FeTh₂B₁₀ (Pbam) by r2SCAN meta-GGA -> total magnetic moment per atom 0.0 μB/atom
CuAgCa₂F₈ (P-1) by r2SCAN shifted to the HSE06 gap -> static index of refraction (electronic only) 1.57, ε_inf 2.46, optical constant n at 589 nm 1.59, optical birefringence (λ → ∞) 0.146, Δn(589 nm) 0.168, Abbe number Vd 30